First-principles data

Q: What does PBEsol on r2SCAN geometries give for Ga replacing Ti at the peak of the γ-surface path for a 1/3[-12-10] displacement on (10-10) in titanium (Ti) [P63/mmc] (remark: not checked against measurements)?
A: The segregation energy (on the site nearest the fault plane, negative if bound) is 0.314 eV and the segregation energy (on the lowest site near the fault, negative if bound) is -0.105 eV.